crystal, space group, functional, remark, net magnetic moment [μB/atom]
MnFe₆As, I4/mmm, DFT (r2SCAN), -, 2.30
LiBiAc₂I₆, Cm, r2SCAN+D4, -, 0.00
Tl₃AlF₆, I4/m, DFT-PBE, -, 0.00
WICl₂, C2, r2SCAN+U+rVV10, -, 0.00
La₂AgIn₃, P3m1, DFT (r2SCAN), -, 0.00
La₂MgSn₂, P4/mbm, DFT-PBE, -, 0.00
MnV(BO₃)₂, R3̄, DFT-PBE, -, 0.60
NiAs-type PdTe, -, DFT (r2SCAN), -, 0.00
Mn₂FeF₆, P4₂/mnm, PBE+U, -, 0.00
ordered Ba₀.₅Ca₀.₅CO₃, P6̄c2, DFT (r2SCAN), -, 0.00
LiZrIrSn, F4̄3m, DFT-PBE, -, 0.00
β-BiI, C2/m, r2SCAN+D3, -, 0.00
ordered Cs₀.₅Rb₀.₅TcI₃, Fm3̄m, DFT (r2SCAN), -, 0.00
Li₅NS, P6̄m2, r2SCAN+rVV10, -, 0.00
Gd2Al3Ge4, Cmce, DFT (r2SCAN), the magnetic order is undecided, 0.00
CsLiMnO3, Cmcm, r2SCAN+U, -, 0.00
LiNiF₄, P2, r2SCAN+U, the magnetic order is undecided, 0.00
MgBeZnAs₂, P3m1, r2SCAN+rVV10, -, 0.00
BeP₂O₄F₄, I2₁3, r2SCAN+rVV10, -, 0.00
Nb₄Co₅Sb₅, I4̄, DFT-PBE, -, 0.00
Rb₃SrTlSn₃, Cmc2₁, DFT (r2SCAN), -, 0.00
Mg2Cu3Si, P63/mmc, DFT (r2SCAN), -, 0.00
Zr₂FeCo₂NiSi₄, P4̄m2, DFT (r2SCAN), -, 0.00
CuCo₃GaSe₅, C222, DFT (r2SCAN), -, 0.00
Ca₂C₆S, R3̄m, r2SCAN+rVV10, -, 0.00
AlPS₄, P4₂/nmc, r2SCAN+rVV10, -, 0.00
Mn6GaGe, I-4m2, DFT (r2SCAN), -, 0.00
Bi2CoO2F4, I4/mmm, r2SCAN+U+rVV10, -, 0.00
HoTl₃, Pm3̄m, DFT-PBE, 4f moments left out, 0.00
Rb₂TeS₂, Pmmn, r2SCAN+rVV10, -, 0.00
RbAlTe₂, C2/c, DFT-PBE, -, 0.00
CaAg₂Ge₂, I4/mmm, DFT (r2SCAN), -, 0.00